Calculated properties

| formula | symmetry | theory | elastic Debye temperature [K] |
|---|---|---|---|
| ordered CaCd1.5Zn0.5O3 | C2 | DFT-r2SCAN | 244.9 |
| Zr2In | I4/mmm | DFT-PBEsol | 262.9 |
| ordered InSb0.75P0.25 | Cm | DFT-PBEsol | 205.5 |
| BaSrAlNbO6 | F-43m | vdW-DF3-opt1 | 615.7 |
| Pt2Pd2Mg | Immm | DFT-PBEsol | 305.1 |
| ZnSiGeO5 | C2/c | DFT-PBEsol | 577.5 |
| CsRbZn2Sb2 | P-3m1 | DFT-PBEsol | 198.9 |
| LiHf2N3 | P-3m1 | DFT-PBEsol | 447.2 |
| Ti2ZnGa | I4/mmm | DFT-HSE06 | 387.5 |
| Cd2Zn2SSe3 | R3m | DFT-PBEsol | 225.5 |
| AgSn5 | Cmmm | DFT-PBEsol | 108.0 |
| ScPtPd2 | P4/mmm | DFT-HSE06 | 329.9 |
| ordered YSc0.5In0.5N2 | P4mm | DFT-PBEsol | 580.6 |
| RuSbAs | P21/c | DFT-r2SCAN | 285.4 |
| NaS2F2 | C2/m | DFT (LDA) | 348.8 |
| ordered Cd0.75Zn0.25Te | Pmm2 | Stillinger-Weber (force field) | 193.5 |